DFT results

- the gas-phase dissociative ionization e⁻ + NbOCl → NbCl⁺ + O + 2 e⁻: CCSD(T)//ωB97X-D3(BJ) (remark: not checked against measurements; some of this molecule's thresholds have a large triples correction) E_th (thermochemical, 0 K) 14.81 eV
- dissociative electron ionisation of an isolated InCl3(AsH3) molecule into InCl2(AsH3)⁺, atomic chlorine and 2 outgoing electrons: ωB97M-V//ωB97X-D3(BJ) (remark: not checked against measurements) E_th (thermochemical, 0 K) 10.93 eV
- gas-phase dissociative electron attachment e⁻ + GeMe(NH2)2 → GeMe(NH2) + NH2⁻: ωB97M-V//ωB97X-D3(BJ) (remark: not checked against measurements) E_th (thermochemical, 0 K) 1.16 eV
- gas-phase dissociative ionization e⁻ + PH(NMe2) → P(NMe2)⁺ + H + 2 e⁻: B2GP-PLYP-D3(BJ)//ωB97X-D3(BJ) (remark: not checked against measurements) E_th (thermochemical, 0 K) 9.87 eV
- gas-phase dissociative electron attachment e⁻ + Mg(vinyl)2 → Mg(vinyl)⁻ + C2H3: r2SCAN-D4//ωB97X-D3(BJ) (remark: not checked against measurements) E_th (thermochemical, 0 K) 1.91 eV
- gas-phase dissociative electron attachment e⁻ + THF → C4H7O⁻ (SMILES [CH]1CCCO1) + H, parent molecule: tetrahydrofuran: PBE0-D3(BJ)//ωB97X-D3(BJ) (remark: not checked against measurements) E_th (thermochemical, 0 K) 4.10 eV
- gas-phase DEA channel B(NCO)3 + e⁻ → B(NCO)2⁻ + NCO: B2GP-PLYP-D3(BJ)//ωB97X-D3(BJ) (remark: not checked against measurements) E_th (thermochemical, 0 K) 4.57 eV
- gas-phase dissociative electron attachment e⁻ + HiPr-fmd → iPr-fmd + H⁻, parent molecule: N,N'-diisopropylformamidine: B2GP-PLYP-D3(BJ)//ωB97X-D3(BJ) (remark: not checked against measurements) E_th (thermochemical, 0 K) 3.61 eV
- the gas-phase dissociative electron attachment e⁻ + Si(SiH3)2 → Si(SiH3)⁻ + SiH3: B2GP-PLYP-D3(BJ)//ωB97X-D3(BJ) (remark: not checked against measurements) E_th (thermochemical, 0 K) 0.98 eV
- the gas-phase dissociative electron attachment e⁻ + InMe2(NMe3) → InMe(NMe3) + CH3⁻: ωB97M-V//ωB97X-D3(BJ) (remark: not checked against measurements) E_th (thermochemical, 0 K) 1.28 eV
- dissociative electron attachment to gas-phase SbOBr3 yielding SbBr3⁻ + O: B2GP-PLYP-D3(BJ)//ωB97X-D3(BJ) (remark: not checked against measurements) E_th (thermochemical, 0 K) 0.38 eV
- the gas-phase dissociative electron attachment e⁻ + SiMe(OMe)3 → Si(OMe)3 + CH3⁻: CCSD(T)//ωB97X-D3(BJ) (remark: not checked against measurements) E_th (thermochemical, 0 K) 4.10 eV
- the gas-phase dissociative electron attachment e⁻ + GaH(NH3) → Ga(NH3)⁻ (as loosely held pieces) + H: B2GP-PLYP-D3(BJ)//ωB97X-D3(BJ) (remark: not checked against measurements) E_th (thermochemical, 0 K) 2.74 eV
- electron-attachment-induced cleavage of vapor-phase SiOI2 into neutral SiOI and the atomic iodine anion: CCSD(T)//ωB97X-D3(BJ) (remark: not checked against measurements) E_th (thermochemical, 0 K) -0.30 eV
- gas-phase dissociative electron attachment e⁻ + GaMe(OH2) → Ga(OH2)⁻ (as loosely held pieces) + CH3: B2GP-PLYP-D3(BJ)//ωB97X-D3(BJ) (remark: not checked against measurements) E_th (thermochemical, 0 K) 2.27 eV
- dissociative electron ionisation of an isolated TaH2Cl3 molecule into TaH2Cl2⁺, atomic chlorine and 2 outgoing electrons: B2GP-PLYP-D3(BJ)//ωB97X-D3(BJ) (remark: not checked against measurements) E_th (thermochemical, 0 K) 11.88 eV
- gas-phase dissociative electron attachment e⁻ + IrCp(CO)(OH2) → IrCp(OH2)⁻ (as loosely held pieces) + CO: r2SCAN-D4//ωB97X-D3(BJ) (remark: not checked against measurements) E_th (thermochemical, 0 K) 2.35 eV
- the gas-phase dissociative electron attachment e⁻ + InBr3(C2H4) → InBr3⁻ + C2H4: PBE0-D3(BJ)//ωB97X-D3(BJ) (remark: not checked against measurements) E_th (thermochemical, 0 K) -1.92 eV
- the gas-phase dissociative ionization e⁻ + InF3(NCMe) → InF3 + MeCN⁺ + 2 e⁻, NCMe: acetonitrile: r2SCAN-D4//ωB97X-D3(BJ) (remark: not checked against measurements) E_th (thermochemical, 0 K) 12.81 eV
- gas-phase ion-pair formation e⁻ + GeCl2(OEt) → GeCl2⁻ + OEt⁺ (rearranged) + e⁻: PBE0-D3(BJ)//ωB97X-D3(BJ) (remark: not checked against measurements) E_th (thermochemical, 0 K) 6.54 eV
- the gas-phase ion-pair formation e⁻ + HfI(NMe2)2 → Hf(NMe2)2⁺ + I⁻ + e⁻: B2GP-PLYP-D3(BJ)//ωB97X-D3(BJ) (remark: not checked against measurements) E_th (thermochemical, 0 K) 6.64 eV
- the gas-phase dissociative electron attachment e⁻ + RuMe → Ru + CH3⁻: B2GP-PLYP-D3(BJ)//ωB97X-D3(BJ) (remark: not checked against measurements; an atom's spin-orbit lowering may be too small) E_th (thermochemical, 0 K) 2.27 eV
- the gas-phase dissociative ionization e⁻ + MeC≡CMe → CH3CC⁺ (rearranged) + CH3 + 2 e⁻, parent molecule: 2-butyne: B2GP-PLYP-D3(BJ)//ωB97X-D3(BJ) (remark: this method's mean absolute error is over its lab check's limit) E_th (thermochemical, 0 K) 14.04 eV
- the gas-phase dissociative electron attachment e⁻ + SiHEt2 → SiEt2 + H⁻: B2GP-PLYP-D3(BJ)//ωB97X-D3(BJ) (remark: not checked against measurements) E_th (thermochemical, 0 K) 2.29 eV